* C12H11BrO4S [P-1]: r2SCAN+rVV10 electron density of states mass 3.1 m_e, effective density of conduction states at 300 K 1.4e+20 per cm³, distance to the next conduction band 0.25 eV, hole mass 5.6 m_e, hole density of states mass 5.2 m_e, effective density of valence states at 300 K 3e+20 per cm³
* stillwellite-type PrGeBO5 [P31]: DFT-r2SCAN electron density of states mass 0.52 m_e, effective density of conduction states at 300 K 9.5e+18 per cm³, distance to the next conduction band 1.04 eV, hole mass 3.0 m_e, hole density of states mass 9.9 m_e, effective density of valence states at 300 K 7.8e+20 per cm³
* trigonal Zr5K4O12 [P-3m1]: DFT-r2SCAN electron density of states mass 1.6 m_e, effective density of conduction states at 300 K 4.9e+19 per cm³, distance to the next conduction band 0.52 eV, hole mass 2.3 m_e, hole density of states mass 2.7 m_e, effective density of valence states at 300 K 1.1e+20 per cm³
* orthorhombic Mn3Rb2Se4 [Ibam]: r2SCAN+rVV10 electron density of states mass 4.6 m_e, effective density of conduction states at 300 K 2.5e+20 per cm³, distance to the next conduction band of its spin 0.01 eV, hole mass 3.1 m_e, hole density of states mass 5.8 m_e, effective density of valence states at 300 K 3.5e+20 per cm³
* triclinic V4O7F5 [P1]: r2SCAN+U electron density of states mass 8.6 m_e, effective density of conduction states at 300 K 6.3e+20 per cm³, distance to the next conduction band of its spin 0.02 eV, hole mass 16 m_e, hole density of states mass 16 m_e, effective density of valence states at 300 K 1.6e+21 per cm³
* triclinic NpNaRb2F6 [P-1]: DFT-r2SCAN electron density of states mass 0.33 m_e, effective density of conduction states at 300 K 4.7e+18 per cm³, distance to the next conduction band of its spin 0.24 eV, distance to the conduction bottom of the other spin 0.14 eV, hole density of states mass 30 m_e, effective density of valence states at 300 K 4.2e+21 per cm³
* CsLaTe2 [P63/mmc]: r2SCAN+rVV10 electron density of states mass 1.4 m_e, effective density of conduction states at 300 K 4e+19 per cm³, distance to the next conduction band 0.19 eV, hole mass 1.1 m_e, hole density of states mass 3.6 m_e, effective density of valence states at 300 K 1.7e+20 per cm³
* orthorhombic K3BF6 [Cmc21]: DFT-r2SCAN electron density of states mass 0.62 m_e, effective density of conduction states at 300 K 1.2e+19 per cm³, distance to the next conduction band 2.13 eV, hole density of states mass 32 m_e, effective density of valence states at 300 K 4.5e+21 per cm³, distance to the next valence band 0.00 eV
* trigonal LiRbSeF6 [P312]: DFT-r2SCAN electron density of states mass 1.7 m_e, effective density of conduction states at 300 K 5.6e+19 per cm³, distance to the next conduction band 0.55 eV, hole mass 16 m_e, hole density of states mass 18 m_e, effective density of valence states at 300 K 1.9e+21 per cm³
* monoclinic FeCuAgO4 [C2/m]: r2SCAN+U electron density of states mass 7.7 m_e, effective density of conduction states at 300 K 5.3e+20 per cm³, distance to the next conduction band of its spin 0.00 eV, hole mass 1.2 m_e, hole density of states mass 1.6 m_e, effective density of valence states at 300 K 4.9e+19 per cm³
* tetragonal TaInMnO6 [P42nm]: r2SCAN+U electron density of states mass 1.7 m_e, effective density of conduction states at 300 K 5.6e+19 per cm³, distance to the next conduction band of its spin 0.03 eV, hole mass 1.9 m_e, hole density of states mass 1.8 m_e, effective density of valence states at 300 K 6.2e+19 per cm³
* Ca3Zr3WN8 [R-3m]: DFT-r2SCAN electron density of states mass 0.37 m_e, effective density of conduction states at 300 K 5.6e+18 per cm³, distance to the next conduction band 0.52 eV, hole mass 0.58 m_e, hole density of states mass 1.1 m_e, effective density of valence states at 300 K 2.9e+19 per cm³
* 18H-SiC [P3m1]: DFT-r2SCAN electron density of states mass 1.0 m_e, effective density of conduction states at 300 K 2.7e+19 per cm³, distance to the next conduction band 0.10 eV, hole mass 1.7 m_e, hole density of states mass 2.1 m_e, effective density of valence states at 300 K 7.7e+19 per cm³; vs observed: SiC (6H, P63mc): hole mass 1 m_e (p-type, Hall measurements)
* monoclinic RbPH2 [C2/c]: DFT-r2SCAN electron density of states mass 0.86 m_e, effective density of conduction states at 300 K 2e+19 per cm³, distance to the next conduction band 0.02 eV, hole mass 0.88 m_e, hole density of states mass 1.1 m_e, effective density of valence states at 300 K 2.9e+19 per cm³
* monoclinic C6H8K2O8 [P21/c]: r2SCAN+rVV10 electron density of states mass 24 m_e, effective density of conduction states at 300 K 2.9e+21 per cm³, distance to the next conduction band 0.00 eV, hole mass 5.5 m_e, hole density of states mass 8.0 m_e, effective density of valence states at 300 K 5.6e+20 per cm³
* orthorhombic Pu2ZnCuO8 [Cmmm]: DFT-r2SCAN electron density of states mass 1.7 m_e, effective density of conduction states at 300 K 5.4e+19 per cm³, distance to the next conduction band of its spin 0.49 eV, distance to the conduction bottom of the other spin 1.13 eV, hole mass 2.5 m_e, hole density of states mass 4.5 m_e
* monoclinic V2MnAgO7 [C2]: r2SCAN+U electron density of states mass 3.9 m_e, effective density of conduction states at 300 K 1.9e+20 per cm³, distance to the next conduction band of its spin 1.35 eV, distance to the conduction bottom of the other spin 1.12 eV, hole mass 2.8 m_e, hole density of states mass 2.6 m_e
* KLaSiS4 [P21/m]: r2SCAN+rVV10 electron density of states mass 2.1 m_e, effective density of conduction states at 300 K 7.6e+19 per cm³, distance to the next conduction band 0.40 eV, hole mass 0.84 m_e, hole density of states mass 2.9 m_e, effective density of valence states at 300 K 1.2e+20 per cm³
* V3O2F5 [Immm]: r2SCAN+U electron density of states mass 2.6 m_e, effective density of conduction states at 300 K 1.1e+20 per cm³, distance to the next conduction band of its spin 0.35 eV, hole mass 7.1 m_e, hole density of states mass 10 m_e, effective density of valence states at 300 K 8e+20 per cm³
* rhombohedral Y6CmO12 [R-3]: DFT-r2SCAN electron density of states mass 3.9 m_e, effective density of conduction states at 300 K 2e+20 per cm³, distance to the next conduction band of its spin 0.00 eV, distance to the conduction bottom of the other spin 1.55 eV, hole mass 4.9 m_e, hole density of states mass 10 m_e
* YAgW2O8 [P-1]: DFT-r2SCAN electron density of states mass 3.0 m_e, effective density of conduction states at 300 K 1.3e+20 per cm³, distance to the next conduction band 0.62 eV, hole mass 1.6 m_e, hole density of states mass 1.8 m_e, effective density of valence states at 300 K 6.1e+19 per cm³
* monoclinic PaBeCsS4 [P21/m]: r2SCAN+rVV10 electron density of states mass 16 m_e, effective density of conduction states at 300 K 1.7e+21 per cm³, distance to the next conduction band 0.00 eV, hole mass 0.61 m_e, hole density of states mass 1.7 m_e, effective density of valence states at 300 K 5.3e+19 per cm³
* monoclinic CuK2P4O12 [Cc]: DFT-r2SCAN electron density of states mass 21 m_e, effective density of conduction states at 300 K 2.3e+21 per cm³, distance to the next conduction band of its spin 0.00 eV, distance to the conduction bottom of the other spin 3.34 eV, hole density of states mass 12 m_e, effective density of valence states at 300 K 1.1e+21 per cm³
* monoclinic LiSiF5 [C2/c]: DFT-r2SCAN electron density of states mass 0.67 m_e, effective density of conduction states at 300 K 1.4e+19 per cm³, distance to the next conduction band 2.99 eV, hole mass 19 m_e, hole density of states mass 15 m_e, effective density of valence states at 300 K 1.5e+21 per cm³
* triclinic C36H30Cl4O2P2Ti [P-1]: r2SCAN+rVV10 electron density of states mass 19 m_e, effective density of conduction states at 300 K 2e+21 per cm³, distance to the next conduction band 0.12 eV, hole mass 18 m_e, hole density of states mass 9.6 m_e, effective density of valence states at 300 K 7.5e+20 per cm³
* rhombohedral W3TiCs2O12 [R-3m]: DFT-r2SCAN electron density of states mass 2.5 m_e, effective density of conduction states at 300 K 1e+20 per cm³, distance to the next conduction band 0.00 eV, hole mass 2.6 m_e, hole density of states mass 10 m_e, effective density of valence states at 300 K 7.9e+20 per cm³
* monoclinic Np2AcRb3Te6 [C2/m]: r2SCAN+rVV10 electron density of states mass 0.84 m_e, effective density of conduction states at 300 K 1.9e+19 per cm³, distance to the next conduction band of its spin 0.08 eV, distance to the conduction bottom of the other spin 0.30 eV, hole mass 0.92 m_e, hole density of states mass 0.68 m_e
* cubic NbYSr2O6 [Fm-3m]: DFT-r2SCAN electron density of states mass 2.9 m_e, effective density of conduction states at 300 K 1.3e+20 per cm³, distance to the next conduction band 0.00 eV, hole mass 2.1 m_e, hole density of states mass 6.2 m_e, effective density of valence states at 300 K 3.9e+20 per cm³
* tetragonal V3Tl4F10 [I4/mmm]: r2SCAN+U electron density of states mass 1.6 m_e, effective density of conduction states at 300 K 4.9e+19 per cm³, distance to the next conduction band of its spin 0.00 eV, hole density of states mass 43 m_e, effective density of valence states at 300 K 7.1e+21 per cm³, distance to the next valence band of its spin 0.00 eV
* Tl2CeSmS4 [P2/m]: r2SCAN+rVV10 electron density of states mass 4.0 m_e, effective density of conduction states at 300 K 2e+20 per cm³, distance to the next conduction band of its spin 0.00 eV, distance to the conduction bottom of the other spin 0.21 eV, hole density of states mass 13 m_e, effective density of valence states at 300 K 1.1e+21 per cm³
* trigonal CeBaLiCl6 [P-31c]: r2SCAN+U electron density of states mass 31 m_e, effective density of conduction states at 300 K 4.3e+21 per cm³, distance to the next conduction band of its spin 0.00 eV, distance to the conduction bottom of the other spin 0.84 eV, hole density of states mass 27 m_e, effective density of valence states at 300 K 3.5e+21 per cm³
* monoclinic C5H12GaN [P21/c]: r2SCAN+rVV10 electron density of states mass 3.3 m_e, effective density of conduction states at 300 K 1.5e+20 per cm³, distance to the next conduction band 0.00 eV, hole mass 1.8 m_e, hole density of states mass 2.1 m_e, effective density of valence states at 300 K 7.5e+19 per cm³